Calculated properties

We ran PET-OMat-S (machine-learned potential) on the Y-Ni-Ga compound Y2Ni2Ga in No. 71 (-0.75% biaxial strain in the (001) plane) and found that its energy relative to the unstrained cell is 0.829 meV/atom and its mean in-plane stress, positive in tension is -0.972 GPa.

We ran SevenNet-l3i5+D3(BJ) (machine-learned potential) on 1T-PtS2 in P-3m1 (-1.5% biaxial strain in the (10-10) plane) and found that its energy relative to the unstrained cell is 3.006 meV/atom and its mean in-plane stress, positive in tension is -1.853 GPa.